First-principles data

amorphous Ta₂O₅ surface with a coverage of 4.7 OH/nm², etch step *Ta + *OH + HF(g) + NH3(g) → *Ta-F + H2O(g) + NH3(g) (HF turning OH into H2O, with NH3 as the proton's relay), at a site with one Ta that starts bonded to O at 1.88, O at 1.89, O at 1.90, O at 1.91 and O at 2.05 Å, 1.27 nm² cell
functional: r2SCAN+rVV10
remark: one patch of a glass that a learned potential made; the saddle covers only a later part of the step; the surface is metastable, as it has a lower form
transition-state imaginary frequency ν‡ (lower limit): 266 cm⁻¹

(2×1) Si(100) with one fluorine atom chemisorbed on each atom of the surface dimers, etch step (*Si)2SiF2 + Br2(g) → (*Si)SiBrF2 + *SiBr (Br2 breaking the Si-Si back bond; once the site has reacted with 1 F2), simulation cell of 1.18 nm²
functional: r2SCAN+rVV10
remark: so low a frequency is only rough
transition-state imaginary frequency ν‡ (lower limit): 57 cm⁻¹

α-cristobalite SiO2(101) with 4.9 single silanols per nm², reaction O-AlMe2* + Me2NNH2 → O-AlMe(NHNMe2)* + CH4 (co-reactant's ligand exchange; following O-H* + AlMe3 → O-AlMe2* + CH4; the grafted Al is bonded to one O and one OH of the surface), 1.63 nm² cell
functional: r2SCAN+rVV10
transition-state ν_imag (lower bound): 849 cm⁻¹

H-covered Ge(111) with one adatom bound to each topmost Ge, etch step (*Ge)SiCl3 → *GeCl + SiCl2(g) (SiCl2 leaving), simulation cell of 1.25 nm²
functional: r2SCAN+rVV10
remark: the saddle covers only part of the step; so low a frequency is only rough
transition-state imaginary frequency ν‡ (lower limit): 118 cm⁻¹